DFT results

third transition state in the aqueous cleavage of the Zr-O bond of Zr(OSiH3)2(OH)-OSiH3 (a cluster model of a silicate of Zr) by HF, 3 further explicit waters, etchant at 1 mol/L, a path on which the metal first binds the new group; at this point: Zr-O breaks / B3LYP-D4/C-PCM / Zr–O_LG distance (LG: leaving group): 3.518 Å / abs(ν_imag): 35 cm^-1
fourth transition state in the aqueous cleavage of the Zr-O bond of Zr(OH)3-OZr(OH)3 (a cluster model of ZrO2) by two HF, 3 further explicit waters, etchant at 1 mol/L, its parts already together, a path on which the metal first binds the new group; at this point: 2 H transfers / B3LYP-D4/C-PCM / Zr–O_LG distance (LG: leaving group): 2.304 Å / abs(ν_imag): 666 cm^-1